{"formula": "Ga₃In₂P₂Sb₃", "sg": "Cm, no. 8", "case": "neutral Ga on the In site (Ga_In) (next to 2 P and 2 Sb), 30-atom cell, from the pure elements", "xc": "SevenNet-0+D3(BJ) (machine-learned potential)", "formation energy [eV]": -0.20}
{"formula": "Fe₂LaSi", "sg": "R3m, no. 160", "case": "neutral Si-site vacancy (V_Si), 32-atom cell, from the pure elements", "xc": "PBEsol", "formation energy [eV]": 3.12}
{"formula": "Ca₂Se₄SrY", "sg": "P2/m, no. 10", "case": "neutral Ca on the Se site (Ca_Se) (next to 3 Ca, 2 Sr and 1 Y), 32-atom cell, from the pure elements", "xc": "r²SCAN", "formation energy [eV]": 8.18}
{"formula": "Zn6STe5", "sg": "Pm", "case": "neutral S-on-Te antisite (site 1 of 5), 24-atom cell, from the pure elements", "xc": "HSE06", "remark": "doubtful: it includes the strain energy of another functional's geometry", "formation energy [eV]": -0.43}